Task: estimate the r2SCAN result for AlTaPd2 (P4/mmm).
Answer: resistivity–mean free path product along the worst axis 11.5 ×10⁻¹⁶ Ω m²

Q: What does r2SCAN give for In3Y2La2 (Cmmm)?
A: The resistivity–mean free path product along the worst axis is 123 ×10⁻¹⁶ Ω m².

Task: estimate the r2SCAN result for Ga3Ba5 (I4/mcm).
Answer: resistivity–mean free path product along the worst axis 56.7 ×10⁻¹⁶ Ω m² and current spin polarisation P 31 %

Task: estimate the r²SCAN+rVV10 result for Sn3Sb2Se6 (P-3).
Answer: resistivity–mean free path product along the worst axis 922 ×10⁻¹⁶ Ω m²

Task: estimate the r²SCAN+rVV10 result for nickel selenide (R-3m).
Answer: resistivity–mean free path product along the worst axis 21.8 ×10⁻¹⁶ Ω m²

Task: estimate the r2SCAN result for GaPd3Sr2Ge4 (P-4m2).
Answer: resistivity–mean free path product along the worst axis 30.3 ×10⁻¹⁶ Ω m²

Task: estimate the r2SCAN result for Ga4PtRh3Y2 (P-4m2).
Answer: resistivity–mean free path product along the worst axis 24.7 ×10⁻¹⁶ Ω m²

Q: What does r2SCAN give for AuNb6Ti (Amm2)?
A: The resistivity–mean free path product along the worst axis is 9.88 ×10⁻¹⁶ Ω m².